According to PBEsol, the band of the Hf-N stretch of N bonded to two C and Hf (mixed with the rock of CH3 bonded to C; the higher in wavenumber of 2 such; one mode per cell) at the reacting site before the step O-H* + (O)2Hf(NEtMe)2* → (O)3Hf(NEtMe)* + HNEtMe (earlier: Hf(NEtMe)4 binds at O-H and loses NEtMe as HNEtMe, then the grafted group loses NEtMe as HNEtMe to another O-H) on amorphous SiO2 with 4.1 OH/nm² (1.5 nm² cell) (remark: not checked against measurements; one small patch, and a learned potential made the glass) has an IR intensity per cell from the dynamic dipole normal to the surface of 0.3 km/mol.

According to r²SCAN+rVV10, the band of the Si-B stretch of BH2 bonded to Si (one mode per cell) at the reacting site after the step BH3(g) → BH2* + H* (at an adatom and the nearest rest atom (bare Si and bare Si)) on clean Si(111)-2×2 with adatoms (1.5 nm² cell) (remark: not checked against measurements; the product may have lower forms) has an IR intensity per cell from the dynamic dipole normal to the surface of 1.4 km/mol.

At the rev-vdW-DF2 level, the band of the rock of CH2 bonded to C and two Mo (mixed with the twist of CH2 bonded to C and two Mo; one mode per cell) at the reacting site after the step Et* → CH2=CH2* + H* (earlier: Et is adsorbed alone) on adsorbate-free Mo(110) (1.1 nm² cell) (remark: not checked against measurements; the product may have lower forms) shows an IR intensity per cell from the dynamic dipole normal to the surface of 0.1 km/mol.

At the r²SCAN+rVV10 level, the band of the symmetric Al-N stretch of N bonded to two Al and two C (mixed with the motion of the slab's own bonds; one mode per cell) at the reacting site after the step SiMe3* → SiMe2* + Me* (earlier: SiMe3(NMe2) dissociates at its bond to NMe2) on bare Al(111) (1.1 nm² cell) (remark: not checked against measurements; the product may have lower forms) shows an IR intensity per cell from the dynamic dipole normal to the surface of 2.0 km/mol.

According to rev-vdW-DF2, the band of the skeletal bend at C bonded to O and Ru (mixed with the skeletal bend at Ru bonded to six C and O; the lower in wavenumber of 2 such; one mode per cell) at the reacting site after the step Ru(chd)(CO)3 → Ru(chd)(CO)2* + CO (chd = 1,3-cyclohexadiene) on OH-terminated α-Al2O3(0001) with 15.3 bridging OH nm⁻² (1.4 nm² cell) (remark: not checked against measurements; the product may have lower forms; less sure, as it couples to atoms that were held) has an IR intensity per cell from the dynamic dipole normal to the surface of 0.2 km/mol.

According to rev-vdW-DF2, the band of the antisymmetric N-C stretch of CH3 bonded to N (one mode per cell) at the reacting site after the step O-H* + SiMe2(NMe2)2 → O-SiMe2(NMe2)* + HNMe2 on hydroxylated (-111) surface of monoclinic HfO2 with 2.3 terminal OH/nm² and 2.3 bridging OH/nm² (1.3 nm² cell) (remark: not checked against measurements; the product may have lower forms) has an IR intensity per cell from the dynamic dipole normal to the surface of 0.3 km/mol.

According to PBEsol, the band of the Ge-Cl stretch of Cl bonded to Ge (9 modes per cell) on Ge(111), with one Cl on each top Ge atom (1.2 nm² cell) (remark: not checked against measurements) has an IR intensity per cell from the dynamic dipole normal to the surface of 47 km/mol.

According to rev-vdW-DF2, the band of the antisymmetric N-C stretch of CH bonded to two C and N (mixed with the rock of CH3 bonded to C; one mode per cell) at the reacting site after the step SiH3(NiPr2) → SiH3* + NiPr2* on adsorbate-free Ru(0001) (1.0 nm² cell) (remark: not checked against measurements; the product may have lower forms) has an IR intensity per cell from the dynamic dipole normal to the surface of 0.0 km/mol.

According to r²SCAN+rVV10, the band of the Si-N stretch of NH2 bonded to Si (mixed with the motion of the slab's own bonds; the lower in wavenumber of 2 such; one mode per cell) at the reacting site after the step N-H* + Hf(NEtMe)4 → N-Hf(NEtMe)3* + HNEtMe on β-Si3N4(0001) with surface densities of 6.0 nm⁻² for NH2 and 6.0 nm⁻² for NH (1.5 nm² cell) (remark: not checked against measurements; the product may have lower forms; less sure, as it couples to atoms that were held) has an IR intensity per cell from the dynamic dipole normal to the surface of 18 km/mol.

At the PBEsol level, the band of the Hf-O stretch of O bonded to Hf and In (mixed with the In-O stretch of O bonded to Hf and In; one mode per cell) at the reacting site after the step O-H* + O-HfCl3* → (O)2HfCl2* + HCl (earlier: HfCl4 binds at O-H and loses Cl as HCl) on amorphous InGaZnO4 with 6.9 OH/nm² (1.2 nm² cell) (remark: not checked against measurements; one small patch, and a learned potential made the glass; the product may have lower forms; rough, from few k-points) shows an in-plane infrared intensity I_x + I_y per cell of 250 km/mol.